Calculated properties

With DFT-r2SCAN, we obtain for Ca₂CdC₃N₆ (space group C2/m, #12) (remark: doubtful: it includes the strain energy of another functional's geometry) a mixing energy relative to CaCN₂ and CdCN₂ in the R3̄m structure of 1.219 meV atom⁻¹.

Calculations on CaCd₂C₃N₆ (space group C2/m, #12) with optB88-vdW (remark: doubtful: it includes the strain energy of another functional's geometry) yield a mixing energy relative to CaCN₂ and CdCN₂ in the R3̄m structure of -0.651 meV atom⁻¹.